DFT results

We ran GGA-PBEsol on Al1 Au1 Cl4 in #12 and found that its calculated minimum direct band gap is 1.744 eV. We ran GW (G₀W₀@PBE) on Al3GaP4 in Cm (+3.6% uniaxial strain along [010]) and found that its calculated minimum direct band gap is 2.240 eV. We ran GGA-PBEsol on La2 O6 Sr1 Ti1 in #155 and found that its calculated minimum direct band gap is 2.280 eV. In experiments on Y2O3 (Ia-3), the band gap is 5.8 eV. When cubic Y2O3 is calculated with GGA-PBE, the calculated minimum direct band gap is 4.299 eV.